Simulation summary

Calculations on ZrSnO4 [P-4m2] (1 + 1 superlattice) with r2SCAN yield a computed band gap of 2.50 eV.
Calculations on CsKCeI5Br [Cm] (2:2 superlattice) with PBEsol yield an energy of formation of -1.58 eV/atom.
Calculations on Ti2Ta2C3 [C2/m] with PBEsol yield a density of states within about 0.4 eV of the Fermi level of 0.363 states/eV per atom.
Calculations on BaLiCuO2 [Imma] (1:1 superlattice) with HSE06 yield an energy of formation of -1.75 eV/atom.
With vdW-DF, we obtain for NiIrGe2 [Pmc21] (1 + 1 superlattice) a density of states within about 0.4 eV of the Fermi level of 0.334 states/eV per atom.
With PBEsol, we obtain for FeNi2W [P4/mmm] a lattice constant a of 3.490 Å, a lattice constant c of 3.747 Å, a density of 12.99 g/cm³, a mean distance to the nearest neighbour of 2.468 Å and a mean distance from W to its 12 nearest neighbours of 2.530 Å.
Calculations on ZrAuGa [P63/mmc] with HSE06 yield a density of states within about 0.4 eV of the Fermi level of 0.529 states/eV per atom.
With PBEsol, we obtain for Pb4SSeTe2 [R-3m] an energy of formation of -0.45 eV/atom.
Calculations on Ti6TeS [Amm2] (1:1 superlattice) with r2SCAN yield an energy of formation of -0.62 eV/atom.
With r2SCAN, we obtain for V10PtRh [Pmmm] (1:1 superlattice) a density of states within about 0.4 eV of the Fermi level of 0.798 states/eV per atom.
Calculations on TaTiNb4Mo6 [Cmmm] (1:1 superlattice) with r2SCAN yield a volume of 16.5 Å³/atom.
With MGGAC, we obtain for GaAlSeS [P3m1] a hole mass (harmonic mean over directions) of 0.679 m_e.